Simulation summary

BaAl2Ga2 (space group I4/mmm); DFT-PBEsol; density ρ 5.043 g/cm3; average distance from each atom to its closest neighbor 2.786 Å; lattice parameter a 4.444 Å; unit cell dimension c 11.03 Å; mean Ga-site bond distance (CN = 4) 2.643 Å
FrNaCuPo2 (space group I-4m2); DFT-PBEsol; ΔE$_{f}$ -0.31 eV/atom
TaIrSi (space group F$\bar{4}$3m); DFT-HSE06; calculated lowest direct band-gap energy E$_{dir}$ 2.243 eV
Zr$_{2}$Zn$_{2}$GaSn (space group P$\bar{6}$m2); DFT-HSE06; calculated bandgap energy 0.00 eV
KNa$_{2}$BiBr$_{6}$ (space group R3), +1.6% biaxial strain in the (0001) plane; DFT-r2SCAN (remark: without LO-TO splitting); top zone-centre optical mode 161 cm^-1
ordered InP$_{0.6}$As$_{0.4}$ (space group C2); DFT-HSE06; volume 26.8 Å3/atom
CdPt$_{5}$P (space group P4/mmm); HSE12; volume 15.5 Å3/atom
Zn$_{2}$Sn$_{2}$GeO$_{8}$ (space group C2); DFT-PBEsol; largest normal-mode wavenumber at the simulation cell's Brillouin-zone center 675.4 cm^-1
Pb3HgTe4 (space group P4/mmm); PET-MAD-S 1.6 (machine-learned potential); volume 33.6 Å3/atom
SeAt (space group P$\bar{1}$); DFT (LDA) (remark: doubtful: it relaxed to a cell whose proportions differ from the given one's by over 8%); calculated lowest direct band-gap energy E$_{dir}$ 0.399 eV
Hf2Ti2O (space group P4/mmm); PBEsol+DMFT; calculated bandgap energy 0.00 eV
MgSc2CSn (space group P4/mmm); SevenNet-0 (machine-learned potential); C$_{44}$ 35.68 GPa; VRH Poisson's ratio 0.306; longitudinal sound velocity v$_{l}$ (polycrystalline) 5.854 km/s; transverse acoustic velocity v$_{T}$ in polycrystalline form 3.094 km/s; Debye temperature derived from elastic moduli 391.5 K